Computed values

crystal & symmetry & method & remark & result \\
\hline
Pb$_{2}$Hg$_{3}$SnS$_{6}$ & P3m1 & M06-SX & doubtful: the gap is so narrow that the bands may be crossed or inverted & computed band gap 0.12 eV \\
Ca$_{2}$LiGa$_{3}$Al$_{4}$ & P-4m2 & r2SCAN+rVV10 & - & density of states within about 0.2 eV of the Fermi level 0.208 states/eV per atom \\